Simulation summary

Q: What does r²SCAN give for a neutral nitrogen vacancy defect (site 2 of 2) in Y2ScZr3N6 (space group C2/m) (36-atom cell, from the pure elements)?
A: The formation energy E_f is 4.11 eV.

Q: What does r²SCAN give for a neutral nickel-on-scandium antisite (next to 12 Ni and 4 Sc) in Sc3Ni8In (space group R3m) (36-atom cell, from the pure elements)?
A: The formation energy E_f is 1.22 eV.

Q: What does r2SCAN+D3(BJ) give for neutral helium at an interstitial site in Sc2HfZr4Ti (space group P4/mmm) (32-atom cell, from the pure elements) (remark: doubtful: it includes the strain energy of another functional's geometry)?
A: The formation energy E_f is 1.88 eV.

Q: What does LDA give for neutral hydrogen at an interstitial site in BaPbOsO6 (space group P312) (27-atom cell, from the pure elements) (remark: doubtful: it includes the strain energy of another functional's geometry)?
A: The formation energy E_f is -1.34 eV.

Task: estimate the BEEF-vdW result for a neutral scandium-on-lanthanum antisite in lanthanum scandate (space group P-6m2) (45-atom cell, from the pure elements) (remark: doubtful: it includes the strain energy of another functional's geometry).
Answer: formation energy E_f -0.46 eV

Q: What does PET-OMat-S (machine-learned potential) give for a neutral indium-on-antimony antisite (site 1 of 2) in In5AsSb4 (space group C2/m) (30-atom cell, from the pure elements)?
A: The formation energy E_f is -0.11 eV.

Task: estimate the GGA-PBEsol result for a neutral palladium-on-vanadium antisite in V2PdCu (space group P4/mmm) (32-atom cell, from the pure elements).
Answer: formation energy E_f -0.14 eV

Task: estimate the r²SCAN result for a neutral cadmium vacancy defect in Cm3CdO4 (space group R-3m) (32-atom cell, from the pure elements) (remark: doubtful: it includes the strain energy of another functional's geometry).
Answer: formation energy E_f -3.16 eV

Task: estimate the r²SCAN result for a neutral Ru-on-Rh antisite in TaRu2Rh (space group P4/mmm) (32-atom cell, from the pure elements).
Answer: formation energy E_f 0.61 eV

Q: What does PET-OMat-S (machine-learned potential) give for a neutral ruthenium vacancy defect in Ta3Ru2Al (space group P4/mmm) (24-atom cell, from the pure elements)?
A: The formation energy E_f is 2.14 eV.

Q: What does r2SCAN+SOC give for a neutral titanium vacancy defect (site 3 of 4) in Ti6InBi (space group Amm2) (32-atom cell, from the pure elements) (remark: doubtful: it includes the strain energy of another functional's geometry)?
A: The formation energy E_f is 1.27 eV.

Q: What does PET-OMAD-S (machine-learned potential) give for a neutral sulfur vacancy defect (site 6 of 6) in Mg3Pb5S8 (space group Amm2) (32-atom cell, from the pure elements)?
A: The formation energy E_f is 2.50 eV.

Q: What does r²SCAN give for neutral nitrogen at an interstitial site in Ti2Al5 (space group P-1) (28-atom cell, Al-rich)?
A: The formation energy E_f is -1.78 eV.

Task: estimate the SOGGA result for a neutral hydrogen vacancy defect (site 1 of 2) in Rb2SiH5F (space group I4mm) (36-atom cell, from the pure elements).
Answer: formation energy E_f 1.49 eV

Q: What does r²SCAN give for a neutral arsenic vacancy defect in Ba2MnZn2As2O2 (space group I4/mmm) (36-atom cell, from the pure elements)?
A: The formation energy E_f is 2.78 eV.

Task: estimate the HSE result for a neutral aluminum-on-zinc antisite (next to 3 Al and 9 Zn) in Zn4Al3 (space group P63/m) (28-atom cell, Al-rich) (remark: doubtful: it includes the strain energy of another functional's geometry).
Answer: formation energy E_f 0.29 eV

Task: estimate the BEEF-vdW result for a neutral Ga vacancy (14-fold site) in Co5Ga3 (space group Cmmm) (32-atom cell, Co-rich) (remark: doubtful: it includes the strain energy of another functional's geometry).
Answer: formation energy E_f 1.69 eV

Task: estimate the r2SCAN+D3(BJ)-ATM result for a neutral oxygen vacancy defect (next to 3 In and 1 Mg) in MgCdIn4O8 (space group R3m) (28-atom cell, from the pure elements).
Answer: formation energy E_f 4.86 eV

Task: estimate the HSE result for a neutral N interstitial in Nb2Ge (space group I4/mcm) (24-atom cell, Nb-rich) (remark: doubtful: it includes the strain energy of another functional's geometry).
Answer: formation energy E_f -0.75 eV

Task: estimate the HSE result for a neutral aluminum-on-molybdenum antisite in Ti4MoAl3 (space group P4/mmm) (32-atom cell, from the pure elements) (remark: doubtful: it includes the strain energy of another functional's geometry).
Answer: formation energy E_f 0.27 eV

Task: estimate the GGA-PBEsol result for a neutral niobium vacancy defect (site 4 of 5) in TaNb14Rh (space group P4/mmm) (32-atom cell, from the pure elements).
Answer: formation energy E_f 2.43 eV

Task: estimate the r²SCAN result for a neutral hydrogen vacancy defect (site 3 of 3) in NaBH3 (space group P-1) (60-atom cell, from the pure elements).
Answer: formation energy E_f 1.79 eV

Task: estimate the HSE result for a neutral silicon vacancy defect (site 5 of 5) in GeSi5 (space group P-6m2) (48-atom cell, Si-rich) (remark: doubtful: the cell, or its vacuum, may be too small for this result).
Answer: formation energy E_f 2.99 eV

Task: estimate the GGA-PBEsol result for a neutral Ge vacancy (site 1 of 3) in Sn3Ge5 (space group Pmm2) (32-atom cell, Sn-rich).
Answer: formation energy E_f 1.68 eV

Q: What does vdW-DF2 give for a neutral Mg vacancy in MgGa2 (space group Fd-3m) (48-atom cell, Ga-rich)?
A: The formation energy E_f is 0.24 eV.

Q: What does r2SCAN+D3(BJ)-ATM give for a neutral P interstitial in In3Ga2Al3P8 (space group Pm) (32-atom cell, from the pure elements)?
A: The formation energy E_f is 3.13 eV.

Q: What does GGA-PBEsol give for a neutral oxygen vacancy defect in AcCoOsO6 (space group P312) (27-atom cell, from the pure elements) (remark: doubtful)?
A: The formation energy E_f is 3.23 eV.

Task: estimate the r2SCAN+D3(BJ) result for a neutral antimony-on-vanadium antisite in NbVGe2Sb2 (space group P4mm) (24-atom cell, from the pure elements).
Answer: formation energy E_f 4.88 eV

Task: estimate the PET-OMat-S (machine-learned potential) result for a neutral nickel-on-copper antisite (14-fold site) in YNi4Cu8 (space group C2/m) (26-atom cell, from the pure elements).
Answer: formation energy E_f -0.02 eV

Q: What does GGA-PBEsol give for a neutral oxygen vacancy defect (site 4 of 5) in Sc3IrO7 (space group C2221) (44-atom cell, from the pure elements) (remark: not the ground state; doubtful: the cells may be in different spin or electronic states, so their differences needn't come from the stated change)?
A: The formation energy E_f is 1.97 eV.

Task: estimate the HSE result for neutral hydrogen at an interstitial site in WMo2VSe8 (space group Pmm2) (24-atom cell, from the pure elements) (remark: doubtful: it includes the strain energy of another functional's geometry).
Answer: formation energy E_f -0.21 eV

Task: estimate the LDA result for a neutral Zr vacancy (8-fold site) in Ni2Zr3Ge4 (space group C2/m) (27-atom cell, from the pure elements) (remark: doubtful: it includes the strain energy of another functional's geometry).
Answer: formation energy E_f 2.75 eV